Relaxed structures from a DFT study of interstitial H at the perfect screw dislocation in GaAs (F-43m)

They can include metastable forms and reference structures, such as a clean host or a free molecule. Learned potentials proposed many of the starting structures, and made any amorphous part.

The defect in the dipole's cell (As288Ga288H), relaxed in r2SCAN:
577
Lattice="21.2493 -19.6576 2.0034 20.655 19.6576 -2.0062 0 0 16.0337" pbc="T T T"
Ga 30.108 10.231 -0.97
As 13.844 9.337 -0.753
As 27.778 9.461 -0.759
Ga 13.839 6.886 -0.681
As 25.472 6.174 -0.568
Ga 16.156 10.174 -0.599
Ga 23.126 10.259 -0.571
As 16.156 12.629 -0.563
Ga 25.429 13.561 -0.594
As 18.512 6.121 -0.509
Ga 20.823 6.961 -0.491
As 20.812 9.418 -0.533
As 23.115 12.717 -0.508
Ga 18.463 13.474 -0.473
Ga 18.54 3.668 -0.365
As 18.443 15.928 -0.323
Ga 20.739 16.785 -0.294
Ga 33.944 0.363 -0.002
Ga 40.724 0.4 0.021
As 20.659 19.235 -0.029
Ga 5.786 0.484 0.112
As 25.707 -3.652 0.373
Ga 14.119 -2.956 0.381
As 5.685 2.924 0.385
Ga 28.028 -2.811 0.451
Ga 29.895 0.655 0.476
Ga 35.994 3.623 0.452
As 33.692 2.768 0.636
Ga 8 3.697 0.619
As 11.851 -3.882 0.694
As 8.007 6.162 0.731
As 30.417 -6.952 0.829
Ga 11.81 -6.299 0.775
Ga 31.292 6.953 0.907
As 10.338 9.395 0.978
As 31.293 9.413 0.985
As 9.459 -6.97 1.121
Ga 10.328 6.937 1.061
Ga 32.753 -6.229 1.22
As 28.942 6.263 1.217
Ga 12.677 10.14 1.223
As 32.737 -3.791 1.293
H 31.891 -1.154 1.333
As 12.724 2.783 1.327
Ga 28.971 3.841 1.305
Ga 26.616 10.282 1.286
As 15.018 6.085 1.369
Ga 24.307 6.994 1.443
As 17.327 9.373 1.422
As 24.298 9.452 1.417
As 26.615 12.744 1.361
Ga 14.993 13.432 1.438
Ga 7.039 -2.766 1.528
Ga 15.029 3.629 1.517
As 21.993 6.153 1.519
Ga 17.332 6.918 1.473
Ga 19.639 10.214 1.473
As 19.628 12.669 1.525
Ga 21.936 13.513 1.521
As 4.738 -3.637 1.585
Ga 35.037 -2.954 1.599
As 26.679 2.899 1.577
As 10.708 -0.568 1.659
As 19.711 2.849 1.675
Ga 22.015 3.697 1.66
As 21.902 15.967 1.682
Ga 12.941 0.368 1.916
Ga 26.6 0.423 1.883
As 17.498 -0.454 2.018
As 35.013 -0.5 1.995
As 24.329 -0.397 1.975
Ga 2.28 0.44 2.004
Ga 19.79 0.401 1.96
As 6.955 -0.331 2.096
Ga 37.294 0.364 2.055
As 20.005 -16.807 2.298
Ga 22.306 -15.952 2.31
As 22.199 -3.691 2.28
Ga 17.568 -2.906 2.271
Ga 24.502 -2.837 2.314
As 22.284 -13.497 2.447
As 19.924 -6.986 2.441
Ga 22.234 -6.143 2.442
As 15.268 -3.752 2.402
As 37.185 2.811 2.403
Ga 4.532 3.733 2.407
Ga 17.631 -12.739 2.499
Ga 24.595 -12.658 2.517
As 17.623 -10.281 2.548
As 24.595 -10.2 2.545
Ga 19.936 -9.442 2.494
Ga 15.279 -6.207 2.541
As 15.318 -13.573 2.603
As 26.918 -6.898 2.597
As 29.274 -3.614 2.591
Ga 10.609 -2.914 2.613
Ga 26.909 -9.354 2.675
As 9.173 3.013 2.721
Ga 12.967 -9.478 2.763
As 12.969 -7.027 2.776
Ga 29.252 -6.087 2.769
Ga 32.487 3.66 2.776
As 32.481 6.121 2.848
Ga 29.936 0.702 2.998
Ga 30.113 10.25 3.041
Ga 9.072 0.608 3.067
As 11.523 6.104 3.134
As 33.942 -7.08 3.223
Ga 8.288 -6.099 3.189
Ga 11.521 3.638 3.229
Ga 31.591 -2.927 3.317
As 30.129 3.094 3.311
Ga 13.846 6.899 3.339
Ga 27.777 7.026 3.272
As 13.843 9.353 3.274
As 27.781 9.478 3.267
As 8.312 -3.627 3.363
As 25.468 6.186 3.442
Ga 16.158 10.178 3.414
Ga 23.123 10.251 3.438
Ga 25.426 13.551 3.407
As 18.505 6.11 3.5
Ga 20.817 6.954 3.515
As 20.81 9.41 3.475
As 16.155 12.632 3.455
As 23.114 12.708 3.498
Ga 18.463 13.475 3.542
As 36.236 -3.772 3.582
Ga 3.544 -2.831 3.649
As 16.217 2.808 3.581
Ga 18.528 3.654 3.646
Ga 25.494 3.728 3.561
Ga 38.532 -2.916 3.706
As 23.185 2.889 3.681
As 18.436 15.929 3.695
Ga 20.733 16.787 3.723
As 27.862 -0.325 3.903
As 38.501 -0.465 3.992
As 3.384 -0.392 3.993
As 20.946 -0.425 3.988
Ga 16.26 0.369 3.963
Ga 23.22 0.439 3.957
Ga 40.776 0.4 4.023
As 20.654 19.236 4.014
As 13.932 -0.482 4.067
Ga 5.651 0.442 4.075
Ga 33.901 0.362 4.07
As 23.479 -16.769 4.291
Ga 18.832 -15.997 4.339
As 18.735 -3.727 4.289
Ga 21.034 -2.874 4.255
As 31.646 -0.554 4.276
Ga 18.762 -6.181 4.44
As 25.697 -3.633 4.379
Ga 14.076 -2.927 4.389
Ga 28.005 -2.763 4.44
As 5.707 2.91 4.396
As 18.807 -13.539 4.482
As 25.761 -13.471 4.528
Ga 21.116 -12.695 4.462
As 21.108 -10.238 4.5
Ga 23.422 -9.396 4.533
As 16.454 -7.019 4.531
As 23.414 -6.938 4.47
Ga 35.993 3.629 4.467
Ga 16.46 -9.474 4.569
Ga 25.73 -6.092 4.557
Ga 14.151 -12.755 4.652
Ga 28.074 -12.65 4.697
As 14.149 -10.303 4.719
As 28.078 -10.198 4.701
As 11.743 -3.661 4.679
As 33.691 2.781 4.661
Ga 7.995 3.835 4.679
As 30.415 -6.966 4.839
Ga 11.759 -6.146 4.776
As 7.987 6.257 4.755
Ga 30.405 -9.42 4.929
Ga 31.282 6.95 4.917
As 10.34 9.412 4.987
As 31.288 9.41 4.991
As 9.451 -6.943 5.138
Ga 10.333 6.956 5.066
Ga 32.768 -6.298 5.194
As 28.946 6.215 5.249
Ga 12.669 10.176 5.247
As 32.81 -3.88 5.256
Ga 26.603 10.295 5.299
As 12.719 2.733 5.368
Ga 28.938 3.765 5.371
As 15.015 6.065 5.382
As 17.328 9.369 5.432
As 24.293 9.449 5.427
As 26.599 12.747 5.375
Ga 7.059 -2.808 5.502
Ga 15.028 3.602 5.538
As 21.987 6.155 5.529
Ga 17.33 6.91 5.484
Ga 24.299 6.992 5.455
Ga 19.641 10.211 5.482
As 19.634 12.668 5.534
Ga 14.985 13.441 5.453
Ga 21.944 13.516 5.529
As 4.745 -3.653 5.585
Ga 35.08 -2.963 5.594
As 26.636 2.93 5.587
Ga 9.036 0.557 5.674
As 19.71 2.849 5.681
Ga 22.014 3.701 5.666
As 21.914 15.972 5.687
Ga 19.772 0.399 5.941
Ga 26.689 0.481 5.865
As 17.492 -0.463 5.967
As 35.131 -0.515 5.953
As 6.828 -0.387 6.027
As 24.396 -0.378 5.979
Ga 37.374 0.368 6.035
Ga 12.846 0.328 6.132
Ga 2.286 0.439 6.059
As 20.014 -16.809 6.307
Ga 22.312 -15.958 6.316
As 22.204 -3.682 6.294
Ga 17.559 -2.911 6.267
Ga 24.507 -2.822 6.328
As 15.26 -3.76 6.384
As 37.197 2.806 6.404
Ga 4.53 3.732 6.392
As 22.289 -13.502 6.455
Ga 17.631 -12.735 6.51
Ga 24.598 -12.66 6.528
Ga 19.938 -9.438 6.506
As 19.928 -6.981 6.455
Ga 15.277 -6.214 6.536
Ga 22.239 -6.138 6.453
As 15.32 -13.569 6.62
As 17.625 -10.277 6.561
As 24.591 -10.206 6.553
As 26.901 -6.925 6.6
As 29.224 -3.651 6.57
Ga 12.962 -9.478 6.739
Ga 26.908 -9.382 6.677
As 12.959 -7.023 6.724
As 9.168 2.872 6.654
Ga 29.223 -6.107 6.769
Ga 10.608 -3.014 6.827
Ga 32.432 3.639 6.79
As 31.629 -0.579 6.866
As 32.459 6.106 6.857
Ga 31.566 -3.008 7.134
As 10.692 -0.588 7.083
As 11.507 6.103 7.136
Ga 30.107 10.24 7.051
Ga 8.268 -6.105 7.211
Ga 11.477 3.641 7.204
As 33.919 -7.033 7.26
As 30.11 2.898 7.31
Ga 13.839 6.89 7.34
Ga 27.764 7.045 7.263
As 13.843 9.344 7.271
As 27.772 9.487 7.27
As 8.27 -3.647 7.403
Ga 16.157 10.178 7.421
Ga 23.128 10.259 7.449
Ga 25.431 13.56 7.426
As 18.514 6.12 7.511
As 25.463 6.187 7.453
Ga 20.824 6.961 7.528
As 20.814 9.417 7.487
As 16.153 12.634 7.462
As 23.117 12.716 7.512
Ga 18.462 13.474 7.546
As 36.222 -3.767 7.608
As 16.243 2.811 7.599
Ga 25.482 3.73 7.599
Ga 38.516 -2.913 7.723
Ga 3.56 -2.825 7.652
As 23.174 2.889 7.691
Ga 18.542 3.667 7.655
As 18.438 15.928 7.699
Ga 20.735 16.783 7.726
As 27.753 -0.394 7.928
Ga 33.786 0.308 7.874
Ga 23.21 0.437 7.942
As 38.448 -0.466 8.035
As 3.488 -0.381 8.014
As 20.918 -0.42 7.988
Ga 16.425 0.376 7.97
As 20.652 19.232 8
As 14.184 -0.505 8.056
Ga 40.726 0.398 8.05
Ga 5.789 0.485 8.133
Ga 29.955 0.58 8.239
As 23.475 -16.767 8.307
Ga 18.837 -15.994 8.347
As 18.721 -3.721 8.296
Ga 21.022 -2.87 8.262
Ga 18.752 -6.178 8.448
As 25.689 -3.656 8.386
Ga 14.121 -2.955 8.4
As 5.687 2.925 8.405
As 18.809 -13.54 8.489
As 25.764 -13.47 8.541
Ga 21.117 -12.698 8.467
As 21.108 -10.242 8.508
Ga 23.42 -9.402 8.543
As 16.44 -7.015 8.541
As 23.409 -6.948 8.48
Ga 28.002 -2.813 8.47
Ga 35.966 3.598 8.459
Ga 16.447 -9.474 8.579
Ga 25.723 -6.109 8.565
As 33.66 2.725 8.633
Ga 8.002 3.7 8.637
Ga 14.13 -12.75 8.661
Ga 28.071 -12.629 8.742
As 14.126 -10.285 8.726
As 28.076 -10.18 8.727
As 11.852 -3.88 8.711
As 8.009 6.166 8.749
As 30.404 -6.949 8.842
Ga 11.811 -6.295 8.794
Ga 30.409 -9.408 8.941
Ga 31.287 6.954 8.928
As 10.336 9.406 8.995
As 31.291 9.414 9.003
As 9.459 -6.963 9.14
Ga 10.329 6.946 9.077
Ga 32.715 -6.154 9.2
As 28.939 6.257 9.232
Ga 12.665 10.186 9.226
As 32.704 -3.686 9.255
As 12.725 2.784 9.345
Ga 28.959 3.832 9.308
Ga 26.615 10.288 9.317
As 15.019 6.086 9.387
As 17.327 9.376 9.441
As 24.297 9.456 9.439
As 26.615 12.749 9.385
Ga 14.976 13.462 9.449
Ga 7.041 -2.766 9.546
Ga 15.03 3.629 9.535
As 21.993 6.155 9.541
Ga 17.333 6.92 9.491
Ga 24.304 6.998 9.467
Ga 19.639 10.215 9.491
As 19.627 12.67 9.544
Ga 21.935 13.513 9.539
As 4.74 -3.638 9.604
Ga 35.026 -2.922 9.592
As 26.666 2.904 9.583
As 10.709 -0.567 9.677
As 19.712 2.849 9.696
Ga 22.015 3.698 9.682
As 21.9 15.966 9.7
As 34.872 -0.489 9.942
Ga 12.942 0.369 9.934
Ga 26.611 0.431 9.903
As 17.498 -0.455 10.04
As 24.337 -0.395 9.986
Ga 2.274 0.438 10.028
Ga 19.79 0.401 9.987
Ga 37.191 0.36 10.032
As 6.958 -0.331 10.115
As 20.005 -16.809 10.321
Ga 22.306 -15.954 10.33
As 22.196 -3.691 10.298
Ga 17.569 -2.907 10.291
Ga 24.499 -2.836 10.333
As 15.268 -3.753 10.421
As 37.155 2.804 10.417
Ga 4.531 3.733 10.426
As 22.282 -13.499 10.466
Ga 17.62 -12.749 10.515
Ga 24.593 -12.661 10.536
Ga 19.931 -9.447 10.511
As 19.922 -6.989 10.459
Ga 22.232 -6.145 10.46
As 15.306 -13.591 10.616
As 17.619 -10.289 10.564
As 24.592 -10.203 10.563
As 26.91 -6.905 10.613
Ga 15.279 -6.207 10.559
As 29.264 -3.626 10.577
Ga 10.61 -2.912 10.632
Ga 26.905 -9.358 10.692
As 9.174 3.015 10.738
Ga 12.966 -9.479 10.782
As 12.969 -7.028 10.793
Ga 29.237 -6.083 10.782
Ga 30.139 0.56 10.763
Ga 32.465 3.635 10.773
As 32.476 6.101 10.858
Ga 9.074 0.61 11.085
As 11.522 6.109 11.149
Ga 30.114 10.245 11.061
As 33.914 -7.019 11.217
Ga 8.289 -6.098 11.209
Ga 31.563 -2.794 11.24
As 30.131 2.967 11.24
Ga 11.522 3.642 11.245
Ga 13.842 6.914 11.347
Ga 27.788 7.006 11.295
As 13.836 9.372 11.273
As 27.784 9.464 11.289
As 8.314 -3.626 11.382
Ga 16.153 10.191 11.426
Ga 25.425 13.553 11.428
As 18.505 6.11 11.518
As 25.472 6.185 11.461
Ga 20.817 6.955 11.535
As 20.809 9.411 11.494
Ga 23.122 10.252 11.459
As 16.145 12.647 11.462
As 23.113 12.709 11.517
As 36.206 -3.741 11.595
As 16.217 2.808 11.599
Ga 25.499 3.727 11.575
Ga 18.454 13.484 11.553
Ga 38.508 -2.906 11.717
Ga 3.543 -2.833 11.667
As 23.191 2.886 11.701
Ga 18.529 3.654 11.665
As 18.424 15.939 11.704
Ga 20.724 16.789 11.736
As 27.952 -0.309 11.847
As 38.427 -0.455 11.986
As 3.385 -0.393 12.011
As 20.961 -0.424 12.01
Ga 16.259 0.369 11.983
Ga 23.242 0.434 11.979
Ga 40.723 0.398 12.031
As 20.635 19.239 12.013
As 13.932 -0.483 12.085
Ga 33.706 0.282 12.064
Ga 5.651 0.441 12.093
As 23.478 -16.77 12.31
As 18.738 -3.728 12.308
Ga 21.038 -2.874 12.276
As 31.497 -0.63 12.323
Ga 18.81 -16.006 12.353
As 25.705 -3.632 12.391
Ga 14.076 -2.928 12.407
Ga 28.009 -2.739 12.416
As 5.708 2.91 12.413
As 18.796 -13.547 12.498
As 25.762 -13.47 12.546
Ga 21.108 -12.7 12.478
As 21.105 -10.242 12.517
As 16.453 -7.023 12.548
As 23.415 -6.939 12.488
Ga 18.761 -6.183 12.458
Ga 35.951 3.606 12.485
Ga 16.456 -9.479 12.586
Ga 23.419 -9.398 12.551
Ga 25.732 -6.091 12.574
Ga 14.143 -12.767 12.667
Ga 28.075 -12.646 12.715
As 14.146 -10.313 12.735
As 28.08 -10.193 12.718
As 11.743 -3.663 12.697
As 33.652 2.738 12.664
Ga 7.995 3.836 12.696
Ga 11.759 -6.149 12.794
As 7.987 6.258 12.771
Ga 30.406 -9.405 12.946
As 30.419 -6.95 12.852
Ga 31.288 6.928 12.931
As 10.34 9.416 13.003
As 31.289 9.393 13.007
Ga 10.333 6.959 13.082
As 9.451 -6.947 13.156
Ga 32.764 -6.239 13.213
As 32.789 -3.815 13.222
As 28.969 6.141 13.249
Ga 28.975 3.663 13.35
Ga 12.67 10.18 13.255
Ga 26.606 10.289 13.315
As 12.718 2.733 13.383
As 15.012 6.069 13.39
As 17.324 9.373 13.442
As 24.294 9.446 13.445
As 26.6 12.742 13.393
Ga 7.059 -2.808 13.52
As 21.989 6.154 13.546
Ga 17.327 6.914 13.497
Ga 24.302 6.987 13.473
Ga 19.637 10.215 13.497
As 19.63 12.673 13.545
Ga 14.981 13.449 13.467
Ga 21.94 13.519 13.544
As 4.745 -3.652 13.604
Ga 35.052 -2.933 13.626
As 26.651 2.914 13.595
Ga 15.026 3.605 13.55
Ga 9.037 0.558 13.69
As 19.713 2.849 13.699
Ga 22.019 3.699 13.683
As 21.911 15.975 13.699
Ga 26.767 0.468 13.835
As 17.496 -0.463 13.984
As 35.045 -0.477 13.964
As 6.83 -0.387 14.043
As 24.45 -0.379 13.991
Ga 19.778 0.398 13.958
Ga 37.31 0.366 14.049
Ga 12.845 0.328 14.148
Ga 2.272 0.439 14.067
As 19.999 -16.81 14.321
Ga 22.301 -15.961 14.331
As 22.215 -3.681 14.313
Ga 17.56 -2.911 14.284
Ga 24.522 -2.823 14.343
As 15.261 -3.762 14.401
As 37.183 2.809 14.419
Ga 4.526 3.731 14.406
As 22.285 -13.504 14.471
Ga 17.619 -12.744 14.527
Ga 24.596 -12.66 14.543
Ga 19.934 -9.441 14.523
As 19.929 -6.983 14.472
Ga 22.241 -6.138 14.471
As 15.306 -13.585 14.637
As 17.621 -10.284 14.578
As 24.592 -10.205 14.569
As 26.91 -6.919 14.617
Ga 15.276 -6.217 14.553
As 29.235 -3.633 14.575
Ga 26.911 -9.378 14.694
As 12.959 -7.03 14.741
As 9.168 2.871 14.67
Ga 12.96 -9.487 14.756
Ga 29.234 -6.092 14.785
Ga 10.607 -3.015 14.843
Ga 32.449 3.609 14.794
As 32.462 6.087 14.877
As 10.691 -0.59 15.1
Ga 8.267 -6.108 15.228
Ga 31.587 -3.055 15.168
Ga 11.477 3.64 15.219
As 11.507 6.102 15.151
As 33.921 -7.032 15.265
Ga 27.781 7.01 15.258
As 8.27 -3.65 15.42
As 30.132 2.861 15.353
As 36.218 -3.757 15.623
As 16.241 2.813 15.613
Ga 25.499 3.716 15.615
Ga 38.513 -2.907 15.739
Ga 3.558 -2.823 15.667
As 23.185 2.886 15.706
As 31.769 -0.739 15.907
Ga 23.233 0.433 15.946
As 38.444 -0.459 16.034
As 3.483 -0.38 16.022
As 20.934 -0.42 15.999
As 27.785 -0.397 15.961
Ga 16.423 0.377 15.983
As 14.182 -0.506 16.07
As 23.47 -16.767 16.319
As 18.724 -3.721 16.312
Ga 21.027 -2.87 16.277
Ga 18.826 -15.995 16.361
As 18.806 -13.54 16.504
Ga 21.115 -12.698 16.483
As 21.109 -10.242 16.524
As 23.415 -6.945 16.497
Ga 18.752 -6.177 16.464
As 25.762 -13.471 16.556
Ga 16.446 -9.475 16.595
Ga 23.422 -9.4 16.559
As 16.44 -7.016 16.557
Ga 25.73 -6.105 16.581
Ga 14.128 -12.756 16.678
As 14.125 -10.289 16.744
As 28.076 -10.182 16.744
Ga 28.069 -12.63 16.758
Ga 30.408 -9.41 16.959
